{"compound": "AgK₃F₇", "space_group": "Cm, No. 8", "method": "r2SCAN", "nearest neighbours (Ag–F) [Å]": 1.92, "nearest neighbours (K–F) [Å]": 2.58}